DFT results

Task: estimate the DD-PBE0 on HSE06 geometries result for the Mn–S complex (MnGa–SN) in hexagonal GaN (charge +1, spin 2, about Cs symmetry, nucleus: Ga with 4 N at 1.92 to 1.97 Å, 2.87 Å from the atom with the most spin, mean of 2 alike).
Answer: nuclear quadrupole coupling constant (NQCC) of gallium-69 -11.9 MHz and net spin within the atom's Voronoi cell 0.008 electrons

Task: estimate the PBEsol on HSE06 geometries result for Be on Ga's site next to Be on Ga's site in beta-Ga2O3 in C2/m (charge -1, spin 1/2, on the Ga site with 4 O at a mean 1.84 Å and the Ga site with 4 O at a mean 1.84 Å, about Cs symmetry, nucleus: Ga with 6 O at 1.94 to 2.06 Å, 3.22 Å from the atom with the most spin).
Answer: nuclear quadrupole coupling constant (NQCC) of gallium-69 7.26 MHz and net spin within the atom's Voronoi cell -0.001 electrons